Calculated properties

[DFT-r2SCAN] orthorhombic AgBiSBr2 [Cmcm, #63], neutral vacancy on the Ag sublattice (V_Ag), 30 atoms per supercell (remark: doubtful: the moment doesn't fit the electron count, so bands are partly filled on this k-mesh): net magnetic moment of the simulation cell (spin only) = 0.523 μ_B, highest spin moment of any atom = 0.054 μ_B
[r2SCAN+rVV10] tetragonal SrWO4, substitutional Mn impurity at the W site (Mn_W), sublattice concentration 1/8: net magnetic moment of the simulation cell (spin only) = 1 μ_B, highest spin moment of any atom = 0.797 μ_B
[DFT-r2SCAN] Mo2SSeTe2 [P1], P substituting for Se, 1 in 6 (remark: doubtful): net magnetic moment of the simulation cell (spin only) = 0.500 μ_B, highest spin moment of any atom = 0.055 μ_B
[BEEF-vdW] ferroelectric orthorhombic HfO2, substitutional H impurity at the O site (H_O) (4-fold site), with 12.5% hydrogen: net magnetic moment of the simulation cell (spin only) = 1 μ_B, highest spin moment of any atom = 0.202 μ_B